Computed values

1. atomic H adsorbed on Ru(0001) precovered with 2.5 chd per nm², 1.59 nm² cell, chd: 1,3-cyclohexadiene: RPBE//rev-vdW-DF2 (remark: the same calculation in rev-vdW-DF2 missed its lab check on clean surfaces; the clean surface's cell may differ in width) change in adsorption energy relative to the clean surface (positive = weaker binding) 0.15 eV
2. HF adsorbed on Ir(211) with an F precoverage of 12.8 nm⁻², 1.09 nm² cell: RPBE//rev-vdW-DF2 (remark: the same calculation in rev-vdW-DF2 missed its lab check on clean surfaces; the layer rearranges into a higher form than its reference, and a lower one may exist; an adsorbed state may be short-lived; it binds differently on the clean surface) change in adsorption energy relative to the clean surface (positive = weaker binding) 0.35 eV
3. CO2 on the Si-terminated tetragonal MoSi2(112) surface at an initial O coverage of 12.1 atoms/nm², 1.24 nm² cell: optB88-vdW//rev-vdW-DF2 (remark: the same calculation in rev-vdW-DF2 missed its lab check on clean surfaces; the surface itself rearranges; the layer has a lower arrangement that the search missed; may include a further rebuilding of the surface; it binds differently on the clean surface) change in adsorption energy relative to the clean surface (positive = weaker binding) 0.44 eV
4. MoI adsorbed on Mo(110) with an O precoverage of 8.0 nm⁻², 1.12 nm² cell: RPBE//rev-vdW-DF2 (remark: the same calculation in rev-vdW-DF2 missed its lab check on clean surfaces; the layer rearranges into a higher form than its reference, and a lower one may exist; an adsorbed state may be short-lived) change in adsorption energy relative to the clean surface (positive = weaker binding) 0.99 eV
5. Cp adsorbed on Al/Ni-terminated NiAl(110) precovered with 0.6 Ni(Cp) per nm², 1.64 nm² cell: r2SCAN+rVV10//rev-vdW-DF2 (remark: the same calculation in rev-vdW-DF2 missed its lab check on clean surfaces; the clean surface's cell may differ in width) change in adsorption energy relative to the clean surface (positive = weaker binding) 0.03 eV
6. Al(Me-amd)(CH3) adsorbed on Al-terminated θ-CuAl2(001) precovered with 8.2 N per nm², 1.46 nm² cell, Me-amd: N,N'-dimethylacetamidinate: RPBE//rev-vdW-DF2 (remark: the same calculation in rev-vdW-DF2 missed its lab check on clean surfaces; the surface itself rearranges; the search may have missed a lower arrangement of the layer; may include a further rebuilding of the surface; it binds differently on the clean surface) change in adsorption energy relative to the clean surface (positive = weaker binding) -0.17 eV
7. O2 adsorbed on Rh(211) with an O precoverage of 16.9 nm⁻², 1.07 nm² cell: optB88-vdW//rev-vdW-DF2 (remark: the same calculation in rev-vdW-DF2 missed its lab check on clean surfaces; the surface itself rearranges; the layer rearranges into a higher form than its reference, and a lower one may exist; an adsorbed state may be short-lived; it may split as it lands; the layer has a lower arrangement that the search missed; may include a further rebuilding of the surface; the layer is metastable) change in adsorption energy relative to the clean surface (positive = weaker binding) 0.38 eV